Calculated properties

PtAg₃ (space group Pm3̄m) by phonons alone in PBEsol, at 300 K, with spin-orbit coupling → phonon-limited resistivity at 300 K, with spin-orbit coupling 3.25 μΩ cm, mean free path of electrons at 300 K, with spin-orbit coupling 34.7 nm
ScHfGe₄ (space group Amm2) by phonons alone in PBEsol, at 300 K, with spin-orbit coupling → phonon-limited resistivity at 300 K, with spin-orbit coupling 17.02 μΩ cm, mean free path of electrons at 300 K, with spin-orbit coupling 11.7 nm